Within PBE, a slab cut parallel to the (110) plane of CoAl (ca. 8 Å thick, outermost aluminum exchanged for platinum) is found to have a magnetic moment per atom of 0.80 μ_B/atom.
Within PBE, Al2CO(11-20) [P-6m2] (5.2 Å thick layer) is found to have an electron affinity of 2.77 eV.
BaMg2Sb2(10-11) [P-3m1] (7.4 Å thick layer) was studied in PET-OMat-S (machine-learned potential), where its E_surf equals 0.58 J/m^2.
Within PBEsol, neutral antisite Ga on the Cu sublattice (GaCu) in BaCuGaP2 [I-4m2] (cell size N_atoms = 25) is found to have an avg. 1NN radial relaxation around the defect (+ outward, − inward) of -0.030 Å and a maximum host-atom displacement Δr_max of 0.149 Å.
Within r2SCAN, a neutral interstitial H atom (H_i) in ordered Si0.5Ge0.5 [P1] (Ge-rich limit, 36-atom supercell) (remark: doubtful: it includes the strain energy of another functional's geometry) is found to have an E_form of 1.41 eV.
Within PBE+D3(BJ), a (001) film of LaC2 (about 13 Å thick) is found to have a N(E) within ~0.2 eV of EF of 0.319 states/eV per atom.
Within PBE, Ca2P(11-20) [R-3m] (6.2 Å thick layer) is found to have an E_surf of 0.66 J/m^2.
A two-dimensional crystal of ordered W0.5Mo0.5Se2 [Pmma] (2 monolayers) was studied in PBE, where its IP equals 4.98 eV.
ordered Ge0.25Si0.75(100) [Fmm2] (5.8 Å film with H-terminated surfaces) was studied in LDA, where its electron affinity equals 3.32 eV.
YTaO4 [P21] was studied in MACE-MPA-0+D3(BJ) (machine-learned potential), where its lowest q = 0 optical phonon frequency ν_opt (minus sign if imaginary) equals 99.48 cm^-1.
Within HSE06, the (100) surface of TaNbO5 [Pmn21] (9.6 Å film) is found to have an electron affinity of 3.78 eV.
Within PBEsol, CePt2Si2 [P4/nmm] is found to have a ΔEf of -1.12 eV atom⁻¹.
The (100) surface of CaPd2As2 [I4/mmm] (8.6 Å film) was studied in r2SCAN (remark: doubtful), where its N(E) within ~0.2 eV of EF equals 0.414 states/eV per atom.
A two-dimensional crystal of ordered GeSe0.75S0.25 was studied in optB86b-vdW, where its IP equals 4.43 eV.
Within LDA, the (100) surface of β-Ga2O3 [C2/m] (6.0 Å film) (remark: doubtful: it includes the strain energy of another functional's geometry) is found to have an E_surf of 0.85 J/m^2.
Within SevenNet-0 (machine-learned potential), Co2AgCu [Cm] (remark: doubtful: it relaxed to a cell whose proportions differ from the given one's by over 8%) is found to have a bulk modulus B of 132 GPa.
ordered In0.75Ga0.25N [Pm] was studied in PBEsol, where its lattice parameter a equals 5.588 Å, its b-axis length equals 3.439 Å, its length of lattice vector c equals 5.991 Å, its crystallographic density Dx equals 6.782 g/cm3, its average distance from each atom to its closest neighbor equals 2.049 Å and its average bond length from In to its 4 closest atoms equals 2.148 Å.
Within r2SCAN, W4Mo3(110) [I4/mmm] (4.4 Å thick layer) is found to have an average distance from each atom to its closest neighbor of 2.573 Å, a separation of the film's two opposite outermost atomic planes of 2.100 Å and a shortest interatomic distance of 2.570 Å.
Within SevenNet-0+D3(BJ) (machine-learned potential), BiSbSe2Te [R-3m] is found to have an atomic volume of 29.0 Å3/atom.
Within PBEsol, Sc5InN6 [C2/m] is found to have a bulk modulus B of 207 GPa.
Within PBEsol, B1 PbS(001) (5.9 Å thick layer) is found to have an E_surf of 0.18 J/m^2.
Li21Al2Ga12 [P-1] (near configuration) was studied in PBEsol, where its N(E) within ~0.4 eV of EF equals 0.181 states/eV per atom and its pair interaction energy (negative = attractive) equals 0.013 eV.
Within PBEsol, ordered PdGe0.5Si0.5 [Pm] is found to have a theoretical band gap Eg of 0.00 eV.
Within PW91, NbIrSi [Pnma] is found to have a N(E) within ~0.4 eV of EF of 0.393 states/eV per atom.